Simulation summary

| Formula | System | Method | Remark | Result |
|---|---|---|---|---|
| heavily aluminum-doped Si3Ge (P-4m2) with 4.17% silicon-site substitution (1.5×10²¹ cm⁻³) | ordered alloy, periodic array of neutral dopants, site beside 2 Si and 2 Ge, at the undoped r2SCAN lattice, site symmetry mm2, no spin-orbit coupling | LAK on r2SCAN geometries | not checked against measurements; another form is close in energy, and other methods may prefer it | number of free holes per dopant atom 1 |
| InP (F-43m) with Cd replacing 3.7% of the In atoms (7.3×10²⁰ cm⁻³) | regular array of uncharged dopant atoms, r2SCAN+rVV10-optimized cell of the undoped host, spin-orbit effects omitted | HSE06 on r2SCAN geometries | not checked against measurements | number of free holes per dopant atom 1; calculated host bandgap before doping 1.401 eV |